Computed values

Formula; Space group; Method; Result
CuInSTe; R3m, #160; r2SCAN meta-GGA; "elastic constant C33 98.76 GPa; elastic constant C44 19.00 GPa; Poisson's ratio (Hill average) 0.363; longitudinal speed of sound in a polycrystal 3.875 km/s; transverse speed of sound in a polycrystal 1.799 km/s; elastic Debye temperature 203.8 K"
Hf₃Sn₂; P4/mbm, #127; r2SCAN meta-GGA; "elastic constant C33 162.3 GPa; elastic constant C44 85.47 GPa; Poisson's ratio (Hill average) 0.264; longitudinal speed of sound in a polycrystal 4.250 km/s; transverse speed of sound in a polycrystal 2.408 km/s; elastic Debye temperature 284.5 K"
Fe₇Ga; I4/mmm, #139; DFT (PBEsol); "elastic constant C33 221.6 GPa; elastic constant C44 137.7 GPa; largest spin moment on one atom 2.338 μB; Poisson's ratio (Hill average) 0.269; longitudinal speed of sound in a polycrystal 5.574 km/s; transverse speed of sound in a polycrystal 3.132 km/s"
Hf5C4O; R-3m; r2SCAN meta-GGA; "elastic constant C33 429.1 GPa; elastic constant C44 152.3 GPa; Poisson's ratio (Hill average) 0.214; longitudinal speed of sound in a polycrystal 5.945 km/s; transverse speed of sound in a polycrystal 3.587 km/s; elastic Debye temperature 510.0 K"